Simulation summary

amorphous In-Ga-Zn-O (In:Ga:Zn = 4:1:1), O atom (bonded to 3 In and 1 Ga at 1.98 to 2.43 Å), defect-free quenched configuration #3 / HSE06 on r²SCAN geometries (remark: such values missed their lab check; a learned potential made the glass; the sign means little, as η is near 1) / ¹⁷O C_Q: -1.45 MHz
amorphous InGaZnO4, O atom (bonded to 2 In, 1 Ga and 1 Zn; 2.73 Å from the defect) at interstitial H (charge -1; as a hydroxyl; nearest metals Zn at 2.1 Å, Ga at 2.4 Å, In at 2.5 Å, Zn at 2.6 Å and Zn at 2.7 Å) / DFT-r2SCAN (remark: not checked against measurements; a learned potential made the glass; metals trap two of the electrons, and in HSE06 such forms are almost never as stable as charge +1; includes a lasting rearrangement of the glass; without the cell's charged background, about 0.2 eV higher per unit of positive charge; with the core hole its sign may differ) / initial-state chemical shift of the O 1s binding energy from its mean in the defect-free film: 0.44 eV / O 1s binding energy shift in the initial-state approximation, relative to the same atom without the defect: 0.32 eV
wz-AlN with a cation-site B concentration of 4.17%, (0001) film, in-plane biaxial strain -3%, a single quasi-random Al46B2N48 configuration / DFT-PBEsol (remark: the same calculation in r2SCAN+rVV10 missed its lab check) / piezoelectric coupling coefficient kt^2: 2.7 %
Al in place of one Cu atom in the top plane of the Cu(111) surface / rev-vdW-DF2 (remark: this method missed its lab check on pure metals) / substitution energy E_sub (Al on the Cu site, elemental solid reference states): -0.81 eV / seg. energy (ref. like site at depth 4.1 Å, negative favors this site): -0.11 eV
free-standing (100) slab of nonpolar orthorhombic (Pbcn) Hf0.5Zr0.5O2 with 6 cation layers, indexed with a = 4.9 Å, b = 5.7 Å, c = 5.2 Å, alternating Hf/Zr planes, +1.5% in-plane biaxial strain, unpassivated / HSE06 on r²SCAN+rVV10 geometries (remark: not checked against measurements; the k-mesh can miss a band edge) / mean ionization potential (IP) of the top and bottom surfaces: 8.43 eV / E_vac − E_CBM averaged over both faces: 2.70 eV / computed energy gap (counting any surface states): 5.73 eV
CuAl2 in I4/mcm, Sn on Al's site / LAK + defect scattering theory (remark: not checked against measurements) / isotropic average of the dilute-limit defect resistivity per at.%: 0.805 μΩ cm per at.%
NH2/NH3-terminated AlN(0001), with NH2 on 3/4 and NH3 on 1/4 of the topmost Al atoms, aniline adsorbed, 1.00 nm² supercell / r²SCAN+rVV10 (remark: not checked against measurements; the polar slab has an unscreened field) / adsorption energy for molecular (undissociated) adsorption, negative if favourable: -0.66 eV
B4 ZnO, copper atom occupying a zinc lattice site (Cu_Zn), charge 0, spin 1/2, about Cs symmetry, nucleus: Cu with 4 O at 1.89 to 2.01 Å, part of the defect and with the most spin / DD-PBE0 on HSE06 geometries (remark: transition-metal guests' couplings missed their lab check; much of the isotropic part may be the PAW potential's error; its structure isn't quite that of the measured centre; the orbital term is left out, and may be large) / isotropic hyperfine coupling constant a_iso for ⁶³Cu: -219 MHz
SiOCH, modeled as methylated amorphous SiO2 with 2.8 Si-CH3 and 1.4 OH per nm², inhibitor layer of butanoic acid (bound by nPrCOOH + OH* → C4H7O2* + H2O), 1.45 nm² supercell / r²SCAN+rVV10 (remark: this method missed its lab check on layers' densities and losses; another form might fill its gaps; one patch of a glass that a learned potential made; the slab may have a lower form) / maximum coverage before sites run out or added molecules gain over 0.6 eV less than the first: 0.7 molecules per nm²
Al(CH2CHCH2)I* dissociation into AlI* and CH2CHCH2* on the Al/Ni-terminated NiAl(110) surface / harmonic transition-state theory on optB88-vdW//rev-vdW-DF2 (remark: the same calculation in rev-vdW-DF2 missed its lab check on barriers; the saddle has no imaginary mode on a rigid slab) / lg(k_fwd/s⁻¹) at 200 °C: 6.2 / lg(k_fwd/s⁻¹) at 300 °C: 7.1 / lg(k_fwd/s⁻¹) at 400 °C: 7.8 / log10(k_rev/s⁻¹) at 300 °C, per site at unit coverages: 10.5
amorphous In-Ga-Zn oxide (In:Ga:Zn = 10:1:1), Zn atom (bonded to 5 O at 1.99 to 2.09 Å), defect-free, quenched sample 4 / LAK on r²SCAN geometries (remark: such values missed their lab check; a learned potential made the glass) / C_Q(⁶⁷Zn): 20.9 MHz
otherwise clean Si(001)-2×1 with one P atom at the nearest like top-layer site not bonded to the site, reaction PH2* → PH* + H* (decomposition of an adsorbed fragment; the group's H moves to a surface Si atom that is two bonds from its site, and its P atom bonds to a surface Si atom that is bonded to its site) at the two atoms of one dimer (Si-PH2 and Si-H), 2.36 nm² surface cell / r²SCAN+rVV10 (remark: not checked against measurements; a bare dimer is flat rather than buckled in some state) / E_rxn to the product, at the best site located: -0.63 eV
zinc-blende SiGe in F-43m, P on Si's site next to a vacancy of Si, an ordered alloy, charge 0, spin 1/2, about C1 symmetry, nucleus: Ge with 3 Si at 2.42 to 2.50 Å, 3.64 Å from the atom with the most spin / r²SCAN on HSE06 geometries (remark: the ground state is unsure; the isotropic part lacks core polarization) / ⁷³Ge isotropic HF parameter a: -32.9 MHz / ⁷³Ge axial hyperfine parameter b (defined by A∥ = a + 2b): -2.51 MHz
OH/H-terminated Ge(100)-(2×1) (one of each per dimer, all OH on the same side of the dimer row), band of the torsion of OH bonded to Ge (the higher in wavenumber of 2 such; one mode per cell) at the reacting site after the step O-H* + SiMe3(NMe2) → O-SiMe3* + HNMe2, cell area 1.3 nm² / r²SCAN+rVV10 (remark: not checked against measurements; this method's intensities are noisy on Si and Ge, and weak ones by twofold or more; the product may have lower forms) / infrared intensity per cell for polarization perpendicular to the surface: 3.5 km/mol
amorphous In-Ga-Zn-O (In:Ga:Zn = 2:1:2), O atom (bonded to 2 In and 1 Ga; 3.37 Å from the defect) at an O vacancy (charge 0; the missing O was bonded to 3 In; nearest metals In at 1.8 Å, In at 1.9 Å, In at 2.5 Å, In at 3.2 Å and Zn at 3.5 Å) / DFT-r2SCAN (remark: not checked against measurements; a learned potential made the glass; with the core hole its sign may differ) / initial-state chemical shift of the O 1s binding energy from its mean in the defect-free film: 0.08 eV / O 1s binding energy shift in the initial-state approximation, relative to the same atom without the defect: 0.18 eV
wz-AlN with a cation-site Sc concentration of 25%, stress-free, one Al36Sc12N48 SQS, homogeneous ferroelectric reversal along the path through the layered-hexagonal nonpolar reference / DFT-PBEsol (remark: the same calculation in r2SCAN+rVV10 missed its lab check; real films switch at far lower fields) / intrinsic coercive field from the maximum slope of the switching path, forward: 13.5 MV/cm / intrinsic coercive field from the maximum slope of the switching path, backward: 13.0 MV/cm
the gas-phase dissociative electron attachment e⁻ + Zr(NMe2)2(OH) → Zr(NMe2)2 + OH⁻ / r²SCAN-D4//ωB97X-D3(BJ) (remark: not checked against measurements; a ground state's spin is unsure) / thermochemical threshold at 0 K: 3.90 eV
Ta2N in P-31m, interstitial chlorine diffusion, Cl on the N site with that atom kicked out in the ground state, along the fastest diffusion direction, in the (001) plane / r²SCAN+rVV10 + harmonic transition-state theory on rescaled r²SCAN geometries and vibrations (remark: not checked against measurements; the lowest interstitial has a host atom off its site, which may take a high barrier to reach; the small cell strains the saddle, raising its energy; most of the impurity would be trapped at vacancies, so a measured diffusivity would be lower; reaching this path from the most stable site may cost more) / log₁₀[D(100 °C)/(m² s⁻¹)]: -14.5 / log₁₀[D(400 °C)/(m² s⁻¹)]: -11.1 / log₁₀[D(800 °C)/(m² s⁻¹)]: -9.6 / activation energy for diffusion from the Arrhenius slope at 400 °C: 0.56 eV / log₁₀[D₀/(m² s⁻¹)] at 400 °C: -7.0
α-PbO2-structured TiO2 with 1 Ti replaced by La and 1 O replaced by F in a cell of 16 formula units, lowest-energy config. found, stress σ = 0 / HSE06 on r²SCAN+rVV10 geometries (remark: the same calculation in r2SCAN+rVV10 missed its lab check; the rutile cell is partly reconstructed; the rutile cell can't hold a distortion that may lower it; the α-PbO2-type cell is partly reconstructed; these methods wrongly put other TiO2 phases below rutile; the α-PbO2-type cell's phonons weren't tested) / total energy with respect to the rutile phase: -34.7 meV per formula unit
Cu2O(100) with 5.6 bridging OH/nm² (model of native copper oxide), (1,3-cyclohexadiene)(p-cymene)ruthenium adsorbed, 1.43 nm² surface unit cell, gas-phase pressure of 10 Pa / transition-state theory on r²SCAN+rVV10 (remark: not checked against measurements; crowded by its periodic images) / base-10 logarithm of the equilibrium fractional coverage of the intact adsorbate at 250 °C, without reactions: -2.6
Al in Fm-3m, (111) cleavage with H occupying interstitial sites on the fracture plane, 1.61 H atoms/nm² (1 per 9 primitive surface cells), charge-neutral supercell, cleaved between atomic layers 2.30 Å apart / DFT-r2SCAN / normal traction Tn at rigid opening δ = 0.25 Å: 10.3 GPa / normal traction Tn at rigid opening δ = 0.45 Å: 12.6 GPa / normal traction Tn at rigid opening δ = 0.65 Å: 11.8 GPa / normal traction Tn at rigid opening δ = 0.9 Å: 9.46 GPa / normal traction Tn at rigid opening δ = 1.4 Å: 5.40 GPa / normal traction Tn at rigid opening δ = 2.2 Å: 2.33 GPa
gaseous Zr(SH), name: (sulfanyl)zirconium / binary-encounter-Bethe (BEB) theory on Hartree-Fock orbitals with an ωB97M-V threshold (remark: not checked against measurements; Hartree-Fock's electronic state may differ from DFT's; a ground state's spin is unsure) / total electron impact ionisation cross-section at 50 eV: 10.8 Å² / total electron impact ionisation cross-section at 70 eV: 10.6 Å² / total electron impact ionisation cross-section at 100 eV: 9.66 Å² / total electron impact ionisation cross-section at 200 eV: 7.10 Å² / total electron impact ionisation cross-section at 500 eV: 3.95 Å² / total electron impact ionisation cross-section at 1000 eV: 2.35 Å²
amorphous oxide of In and Ga in the atomic ratio 1:1, Ga atom (bonded to 4 O; 3.76 Å from the defect) at an O vacancy holding one H (charge +1; as H on metal; the missing O was bonded to 2 In and 2 Ga; nearest metals In at 2.2 Å, Ga at 2.4 Å, Ga at 2.4 Å, In at 2.8 Å and Ga at 3.4 Å) / HSE06 on r²SCAN geometries (remark: such values missed their lab check; a learned potential made the glass; the sign means little, as η is near 1) / nuclear quadrupole coupling constant C_Q of ⁷¹Ga: 27.5 MHz
interstitial O near the interface of amorphous HfO2 on amorphous SiO2, 1.8 Å into the amorphous HfO2 from interface 2, bonded to 4 Hf at charge +2, bonded to 2 Hf + 1 Si at charge -2 / HISS (remark: one site in one model; a metastable level in HSE06; includes a wider rearrangement of the stack; the defect moves or rebonds away from this site; not converged with the cell's size; the same calculation in HSE06 missed its lab check) / (+2/+1) charge transition level above the VBM of amorphous HfO2: 2.20 eV / (+1/0) charge transition level above the VBM of amorphous HfO2: 1.34 eV / (0/-1) charge transition level above the VBM of amorphous HfO2: 2.82 eV
formation of the Se(NH2)⁺/H⁻ ion pair in electron collisions with free SeH(NH2) molecules / r²SCAN-D4//ωB97X-D3(BJ) (remark: not checked against measurements) / thermochemical threshold at 0 K: 10.64 eV
LuSi in Cmcm, Si_Lu-V_Lu pair / r²SCAN + transition-state theory with r²SCAN vibrations (remark: this method missed its lab check on diffusion in compounds; its lowest form is 2 × Lu vacancy plus Si interstitial; a lower path may exist) / lg D of the migrating defect in the [100] direction (a axis), D in cm² s⁻¹, 300 °C: -17.2
otherwise H-covered Si(001)-2×1 with unrebonded SB steps, reaction GeH3* + H* → GeH2* + H2(g) (elimination from an adsorbed fragment; the group's H leaves with the other site's H) at two neighbouring atoms of a step's edge (Si-GeH3 and Si-H), 4.73 nm² cell / r²SCAN+rVV10 (remark: other bonds change too; the path's product lies well above the lowest) / ΔE_ZPE of the reaction, with the products at infinite separation: -0.15 eV
gaseous HfF4(NCMe), name: (acetonitrile)tetrafluorohafnium / PBE0-D3(BJ)//ωB97X-D3(BJ) (remark: not checked against measurements) / vertical ionization potential: 12.63 eV / IP_ad (cation rearranges during geometry optimization): 10.78 eV / adiabatic electron affinity Eea: 0.84 eV / vertical electron detachment energy of the anion: 2.91 eV
sphalerite-type AlN with Ca and Ti occupying 25% and 25% of the cation sublattice, respectively, no applied stress, one SQS realization with cell contents Al24Ca12Ti12N48 / r²SCAN+rVV10 / Q_Bader(Al), mean: 2.47 e / Q_Bader(Ti), mean: 2.00 e / Q_Bader(Ca), mean: 1.43 e / Q_Bader(N), mean: -2.09 e
N on O's site in amorphous In-Ga-Zn oxide (In:Ga:Zn = 2:1:1), at an O site originally bonded to Zn at 1.97 Å, In at 2.16 Å, In at 2.18 Å, In at 2.26 Å / DFT-HSE06 (remark: a learned potential made the glass; not checked against measurements, and a related check on crystals missed; one site in one model) / reaction energy Er for occupying the vacant O site from ½N2 (charge state going from 0 to -1, electron chemical potential at the CBM, negative if downhill): 0.49 eV / reaction energy Er for occupying the vacant O site from ½N2 (charge state going from +2 to -1, electron chemical potential at the CBM, negative if downhill): 0.77 eV
hydrogenated amorphous silicon nitride (SiN:H) with 20% H (modelled as Si44N62H26), one NH3 molecule, at one cell's lowest site, centred 0.93 Å from the nearest atom of the undisturbed glass, closest contact N to H 1.89 Å / rev-vdW-DF2 on r²SCAN+rVV10 geometries (remark: not checked against measurements; the glass is a bond-switching model; for the intact gas, which may also react with the glass; counted from a lower form of the glass) / incorporation energy E_inc (free-gas reference, negative means bound): -0.55 eV
gaseous Ni(N2)⁺, doublet, cation of: (dinitrogen)nickel / ωB97X-D3(BJ) / ZPVE: 0.202 eV